| compound | system | functional | remark | E(+2/0) − EV, with EV of amorphous In2O3 [eV] |
|---|---|---|---|---|
| an O vacancy near the interface of amorphous HfO2 on amorphous In2O3 | 0.6 Å into the amorphous In2O3 from interface 1 | HISS | one site in one model; the glass itself may hold the carrier; a lower structure may be missing; the same calculation in HSE06 missed its lab check | 2.96 |